rev-vdW-DF2//r²SCAN+rVV10 predicts that (2,4-dimethylpentadienyl)(ethylcyclopentadienyl)ruthenium adsorbed on a full inhibitor layer of acetic acid (bound by AcOH + OH* → C2H3O2* + H2O; 3.4 per nm²) on amorphous SiO2 surface bearing 4.1 OH groups per nm² (simulation cell cross-section 1.45 nm²) (remark: not checked against measurements; crowded by its periodic images; one patch of a glass that a learned potential made; the slab has a lower form) has a molecular adsorption energy (negative if bound) of -0.67 eV.